An N atom (in Cl2H3HfN2; bonded to 2 H, N and Hf) of the adsorbed product of the step O-HfCl3* + N2H4 → O-HfCl2(NHNH2)* + HCl (earlier: HfCl4 binds at O-H and loses Cl as HCl) on low-cristobalite SiO$_{2}$ (101) facet terminated by single silanols at 4.9/nm² (areal coverage of 0.61 per square nanometer) was studied in r2SCAN ΔSCF on r2SCAN+rVV10 geometries (remark: not checked against measurements; the product may have lower forms), where its N 1s core-electron binding energy shift (ΔCEBE) relative to N bound to 2 H and N in an isolated N$_{2}$H$_{4}$ molecule equals 0.69 eV, its initial-state N 1s CLS vs. N with 2 H and one N as nearest neighbors in N$_{2}$H$_{4}$ vapor equals 2.18 eV and its final-state contribution to the N 1s core-level shift relative to N bonded to 2 H and N in gas-phase N$_{2}$H$_{4}$ equals -1.49 eV.